{"formula": "amorphous InGaZnO4 of low density (5.24 g/cm³)", "case": "O atom (bonded to 2 In and 2 Zn at 1.93 to 2.28 Å), defect-free, quenched sample 3", "xc": "r2SCAN with semicore states", "remark": "such values missed their lab check; a learned potential made the glass", "¹⁷O quadrupole coupling C_Q (eQV_zz/h) [MHz]": -2.27}